Computed values

Q: What does first-order quasi-harmonic phonons in HSE06 (with r²SCAN's k-mesh correction) give for Mg4P6N12Te [I-43m]?
A: The maximum linear thermal expansion coefficient over all directions at room temperature (HSE06) is 2.4 ×10⁻⁶ K⁻¹ and the HSE06 maximum axial CTE magnitude at room temperature is 2.4 ×10⁻⁶ K⁻¹.